[r2SCAN+DMFT at 600 K with a fixed double counting, paramagnetic] Hf3Mn2GaN [#227], double counting: fixed, bands: r2scan, kelvin: 600: paramagnet's gap by DMFT = 0.0 eV, lasting local moment by DMFT = 1.70 μB, instantaneous local moment by DMFT = 2.6 μB
[r²SCAN] Zr2TaFe6 [#166]: largest atomic moment = 2.59 μB, magnetisation = 1.03 T, size of the spin polarisation at Fermi level = 21 %, lead of parallel spins over the best other order = 77 meV per magnetic atom
[r²SCAN] AgAlTi2O6 [#157]: volume = 10.7 Å³ per atom
[r²SCAN] Cu3Zn3In [Pmmm]: net magnetic moment = 0.00 μB per atom
[r²SCAN] KNaMoO4 [#62], (001)-oriented surface: surface energy = 0.32 J/m²
[r²SCAN] ZnMoN2 [#194]: calculated band gap = 0.48 eV
[r2SCAN+rVV10] metaboric acid [#29]: shear modulus = 99 GPa, Young's modulus = 217 GPa
[r²SCAN] MnCr2VTe6 [I41/amd], (001) surface: work function = 5.35 eV